Computed values

Formula  Space group  System  Functional  Remark  Result
H2O2* dissociation to 2 OH* on the Ir(111) surface covered with 2.9 CH2CHCH2 per nm²  -  slab cell with a surface area of 1.03 nm²  optB88-vdW//rev-vdW-DF2  the same calculation in rev-vdW-DF2 missed its lab check on clean surfaces' barriers; it binds differently on the clean surface  energy of the transition state less that on the clean surface, both relative to the gas 0.08 eV
monoclinic HfO2  P21/c  Y on Hf's site next to interstitial Cu, in its lowest form at each charge  DD-r2SCAN  not checked against measurements  relaxation volume (charge +1, Fermi level at the valence band top) 13.5 Å³; relaxation volume (charge +1, Fermi level at the conduction band bottom) 14.7 Å³
a single Hf adatom on Ag(100)  -  -  transition-state theory on RPBE with r2SCAN+rVV10's prefactor  the same calculation in r2SCAN+rVV10 missed its lab check on barriers; the prefactor is assumed, and may be tenfold off; only a scale, as the barrier is under 3 kT  rate per path of exchange with a surface atom (400 °C) 1.6e+11 s⁻¹
Cl/Si0.5Ge0.5(100)-(2×1) at a coverage of one Cl on each dimer atom  -  etch step (*Ge)(*Si)SiCl2 + HCl(g) → (*Ge)SiCl3 + *SiH (HCl breaking the Si-Si back bond; once the site has reacted with 1 HCl), A_cell = 1.22 nm²  HSE06-D3(BJ)//r2SCAN+rVV10 with a ωB97M-V cluster correction  not checked against measurements; includes the strain of a crowded layer; one random arrangement of the alloy  adsorption energy before reaction (negative if bound) -0.17 eV
amorphous In-Ga-Zn oxide (In:Ga:Zn = 5:1:6)  -  O atom (bonded to 2 In and 1 Zn; 3.93 Å from the defect) at an O vacancy holding two H (charge 0; as two H on metals; the missing O was bonded to 4 Zn; nearest metals Zn at 1.9 Å, Zn at 1.9 Å, Zn at 1.9 Å, Zn at 2.2 Å and Ga at 3.5 Å)  r2SCAN meta-GGA  not checked against measurements; a learned potential made the glass; with the core hole its sign may differ  initial-state O 1s binding-energy shift (relative to its element's mean in the defect-free film) -0.28 eV; initial-state O 1s binding-energy shift (relative to the same atom without the defect) 0.00 eV
amorphous indium zinc oxide with an atomic In:Zn ratio of 5:1  -  In atom (bonded to 5 O; 2.42 Å from the defect) at an O vacancy (charge +2; the missing O was bonded to 3 In and 1 Zn; nearest metals Zn at 1.3 Å, In at 2.3 Å, In at 2.4 Å, In at 2.9 Å and Zn at 3.2 Å)  r2SCAN meta-GGA  not checked against measurements; a learned potential made the glass; includes a lasting rearrangement of the glass; without the cell's charged background, about 0.2 eV higher per unit of positive charge; with the core hole its sign may differ  initial-state In 1s binding-energy shift (relative to its element's mean in the defect-free film) 0.49 eV; initial-state In 1s binding-energy shift (relative to the same atom without the defect) -0.01 eV
cyclo[C(CCH3)CHCHCHCH] adsorbed on Co/Si-terminated CoSi2(110)  -  -  rev-vdW-DF2  the surface itself rearranges  net Bader charge on the adsorbate -2.40 e; work function change on adsorption (one adsorbate per 1.21 nm²) -0.70 eV; highest harmonic wavenumber of the adsorbate 3000 cm-1
(101) face of alpha-cristobalite (SiO2) bearing 4.9 OCH3 groups per square nanometer  -  Hf atom (bonded to 4 Cl, and to 2 O of the surface) of intact adsorbed HfCl4, coverage = 0.61/nm2  PBEsol ΔSCF on r2SCAN+rVV10 geometries  not checked against measurements; less sure for a transition metal in a compound  core-level Hf 4f7/2 binding-energy shift (relative to Hf bonded to 4 Cl in gaseous HfCl4) -2.30 eV
interstitial hydrogen in amorphous InGaZnO4 quenched at 270 K/ps  -  per-site values, averaged  HISS + transition-state theory with r2SCAN prefactors  a learned potential made the glass; not checked against measurements  log10 of the lowest-barrier hop's rate per second (charge +1, the proton moves to another O, at 100 °C) 4.0
alpha-BeO  -  Pt diffusing interstitially, path: the lowest for long-range travel within one plane, charge 0  DFT (PBEsol)  not checked against measurements  migration barrier 1.07 eV
hydroxyl-covered monoclinic ZrO2(-111) with a bridging OH density of 4.5 × 10¹⁴ cm⁻²  -  surface Zr atom (bonded to 6 O, and to N of the adsorbate; 1.4 Å below the adsorbate-free surface's top heavy atom) beside intact adsorbed Hf(NMe2)4, coverage = 0.75/nm2  PBEsol ΔSCF on r2SCAN+rVV10 geometries  its lab check passed, but had no case like this; a bond of the surface opens; less sure for a transition metal in a compound  core-level Zr 3d5/2 binding-energy shift (relative to the substrate's own line) -0.08 eV
bixbyite In2O3  Ia-3  Mo on In's site next to interstitial H, on the In site with 6 O neighbours at a mean 2.19 Å, net spin 1 μB at charge +3 and 2 μB at charge +2  DD-r2SCAN  a lower electronic state was found; the pair isn't bound at some charges; the host also self-traps holes; such values missed their lab check  emission width at 0 K (hole capture at charge +2) 0.50 eV
amorphous multicomponent oxide with In, Ga and Zn cations in a mole ratio of 2:1:2  -  O atom (bonded to 1 In, 2 Ga and 1 Zn; 2.95 Å from the defect) at an O vacancy with one H 2.3 Å away (charge -1; as H on metal; the missing O was bonded to 2 In and 1 Zn; the metals nearest to the vacant site are In at 1.6 Å, In at 1.8 Å, Zn at 2.3 Å, Zn at 2.8 Å and Zn at 3.3 Å)  HSE06 on r2SCAN geometries  such values missed their lab check; a learned potential made the glass; metals trap two of the electrons, and in HSE06 such forms are almost never as stable as charge +1  quadrupole coupling C_Q of ¹⁷O -2.27 MHz
an O vacancy near the interface of HfO2/SiO2 on Si(110)  -  0.2 Å into the amorphous SiO2 from interface 1, the upper (110) face of Si against SiO2, at a site bonded to 2 Si, Fermi level at the VBM of Si, against O2 molecules  HSE06 hybrid DFT  one site in one model; not checked against measurements  formation energy (charge +1) 6.73 eV; formation energy (charge 0) 4.28 eV; formation energy (charge -1) 7.35 eV
α-Al2O3(0001) (hydroxylated, bridging OH: 15.3 nm⁻²)  -  band of the bend of OH bonded to Hf (one mode per cell) at the reacting site before the step O-H* + O-Hf(OH)3* → (O)2Hf(OH)2* + H2O (earlier: HfCl4 binds at O-H and loses Cl as HCl, then H2O replaces the grafted group's Cl with OH, releasing HCl (three times)), 1.4 nm² per periodic cell  rev-vdW-DF2  such values missed their lab check in r2SCAN+rVV10; less sure, as it couples to atoms that were held  harmonic wavenumber 467 cm-1
Al(CH2CHCH2)Cl2* → AlCl2* + CH2CHCH2* on Al-terminated Ni2Al3(10-11)  -  -  optB88-vdW//rev-vdW-DF2  this method puts whole depositions too far uphill  reaction energy (each species adsorbed separately) -0.29 eV